r2SCAN run on Mg2ScCd (space group No. 139) finished: average volume per atom = 21.8 Å³/atom
SevenNet-0 (machine-learned potential) run on Nb3Co4Ge4 (space group No. 71) finished: average volume per atom = 14.2 Å³/atom